Calculated properties

Li2W4O8I3Br7 [P-1, No. 2] was studied in r2SCAN+rVV10, where its free path beyond which half of the heat is carried at 300 K by the Boltzmann equation in r2SCAN equals 6.4 nm, its mean lattice thermal conductivity with one isotope of each element at 300 K by the Boltzmann equation in r2SCAN equals 3.13 W/(m K), its share of the heat-carrying phonons' scattering that is by four-phonon collisions at 300 K by the Boltzmann equation in r2SCAN equals 11.0 % and its lattice thermal conductivity in its best direction at 300 K by the Boltzmann equation in r2SCAN equals 5.73 W/(m K).
HgZn2Sb3 [P21/c, No. 14] was studied in r2SCAN, where its free path beyond which half of the heat is carried at 300 K by the Boltzmann equation in r2SCAN equals 28.4 nm and its share of the heat-carrying phonons' scattering that is by four-phonon collisions at 300 K by the Boltzmann equation in r2SCAN equals 23.7 %.
Within r2SCAN, La6IrO12 [R-3, No. 148] is found to have a free path beyond which half of the heat is carried at 300 K by the Boltzmann equation in r2SCAN of 37.8 nm, a share of the heat-carrying phonons' scattering that is by four-phonon collisions at 300 K by the Boltzmann equation in r2SCAN of 4.8 % and a ratio of the lattice thermal conductivity to the linear expansion at 300 K in r2SCAN of 0.46 MW/m.
Within r2SCAN, NbSiO4 [I41/amd] is found to have a free path beyond which half of the heat is carried at 300 K by the Boltzmann equation in r2SCAN of 56.0 nm and a share of the heat-carrying phonons' scattering that is by four-phonon collisions at 300 K by the Boltzmann equation in r2SCAN of 5.0 %.
Within r2SCAN, Be3CoS4 [P3m1, No. 156] is found to have a free path beyond which half of the heat is carried at 300 K by the Boltzmann equation in r2SCAN of 68.9 nm and a share of the heat-carrying phonons' scattering that is by four-phonon collisions at 300 K by the Boltzmann equation in r2SCAN of 8.7 %.
Within r2SCAN, V2CrMnSi [P212121, No. 19] is found to have a free path beyond which half of the heat is carried at 300 K by the Boltzmann equation in r2SCAN of 33.0 nm and a share of the heat-carrying phonons' scattering that is by four-phonon collisions at 300 K by the Boltzmann equation in r2SCAN of 3.0 %.
SrCa2Co3N3 [Pmmm, No. 47] was studied in r2SCAN, where its free path beyond which half of the heat is carried at 300 K by the Boltzmann equation in r2SCAN equals 27.5 nm and its share of the heat-carrying phonons' scattering that is by four-phonon collisions at 300 K by the Boltzmann equation in r2SCAN equals 6.3 %.
Hg2As3P [P21, No. 4] was studied in r2SCAN, where its free path beyond which half of the heat is carried at 300 K by the Boltzmann equation in r2SCAN equals 38.7 nm, its mean lattice thermal conductivity with one isotope of each element at 300 K by the Boltzmann equation in r2SCAN equals 0.60 W/(m K) and its share of the heat-carrying phonons' scattering that is by four-phonon collisions at 300 K by the Boltzmann equation in r2SCAN equals 21.0 %.